According to PBEsol, the (100) surface of PtAu (Cmmm) (5.6 Å film) (remark: doubtful) has a density of states within about 0.2 eV of the Fermi level of 0.837 states/eV per atom.

At the PBEsol level, the (100) surface of Ca2Al3 (Fdd2) (5.1 Å film) shows a density of states within about 0.2 eV of the Fermi level of 0.579 states/eV per atom.

At the r2SCAN+SOC level, the (100) surface of YPt2Cu (I4/mmm) (10.2 Å film) (remark: doubtful) shows a density of states within about 0.2 eV of the Fermi level of 0.446 states/eV per atom.

According to r2SCAN+SOC, a (112̄0)-oriented rhombohedral barium platinum silicide Ba₂PtSi surface (R3m) (8.6 Å slab) has a density of states within about 0.2 eV of the Fermi level of 1.035 states/eV per atom.

At the PBEsol+SOC level, a (001) film of ScGaAl (about 8 Å thick (on the ordered crystal's own axes), with Cd for the outermost Ga) shows a density of states within about 0.2 eV of the Fermi level of 0.861 states/eV per atom.

According to PBEsol, the (100) surface of ScPd2In7 (I4/mmm) (6.8 Å film) has a density of states within about 0.2 eV of the Fermi level of 0.632 states/eV per atom.

At the vdW-DF3-opt2 level, the (10-11) surface of Sc3Zr2N4 (R-3m) (11.0 Å film) shows a density of states within about 0.2 eV of the Fermi level of 0.515 states/eV per atom.

At the HSE06 level, a (110)-oriented cubic Sc-Au-Zn-In compound ScAuZnIn surface (F4̄3m) (4.7 Å slab) (remark: doubtful) shows a density of states within about 0.2 eV of the Fermi level of 0.441 states/eV per atom.

According to r2SCAN+SOC, tetragonal Sc-Pd-Zn compound ScPd₅Zn₄ (P4/mmm) has a density of states within about 0.2 eV of the Fermi level of 0.316 states/eV per atom.

According to HISS+SOC, the (100) surface of MgY2Ga2 (P4/mbm) (11.0 Å film) has a density of states within about 0.2 eV of the Fermi level of 0.527 states/eV per atom.

At the r2SCAN+rVV10 level, CaCoSi (P4/nmm) shows a density of states within about 0.2 eV of the Fermi level of 0.525 states/eV per atom.

At the PBEsol level, a (101̄0)-oriented hexagonal Hf-Cu-Al compound HfCu₂Al surface (P6₃/mmc) (10.8 Å slab) shows a density of states within about 0.2 eV of the Fermi level of 0.520 states/eV per atom.

At the BLYP level, the (110) surface of Hf2VPt (P4/mmm) (6.9 Å film) shows a density of states within about 0.2 eV of the Fermi level of 1.155 states/eV per atom, a spin polarisation near the Fermi level of -19.87 % and a largest spin moment on one atom of 2.341 μB.

At the LDA level, the (010) surface of Ba2CaNbO6 (C2/m) (5.9 Å film) shows a density of states within about 0.2 eV of the Fermi level of 0.874 states/eV per atom.

At the r2SCAN level, a (112̄0)-oriented trigonal Mn-Fe-Pd-Ni compound MnFePdNi surface (P3m1) (7.7 Å slab) shows a density of states within about 0.2 eV of the Fermi level of 0.695 states/eV per atom, a spin polarisation near the Fermi level of -51.05 % and a largest spin moment on one atom of 4.082 μB.

According to r2SCAN, tetragonal La-Rh-Ag-Ga compound LaRhAgGa₂ (P4/nmm) has a density of states within about 0.2 eV of the Fermi level of 0.499 states/eV per atom.